Computed values

Formula; Symmetry; Functional; Span between the two doping limits [eV]
Zn3PI3; Pm; derived from HSE06, and from the study of doping limits (r²SCAN+rVV10, against HSE06's band edges); 1.94
NaCl-type thallium monobromide; -; derived from HSE06, and from the study of doping limits (r²SCAN, against HSE06's band edges); 2.72
chalcopyrite SnMgAs₂; I4̄2d, #122; derived from HSE06, and from the study of doping limits (r²SCAN+rVV10, against HSE06's band edges); 1.17
TaNa₃Te₄; P4̄3m, #215; derived from HSE06, and from the study of doping limits (r²SCAN+rVV10, against HSE06's band edges); 1.51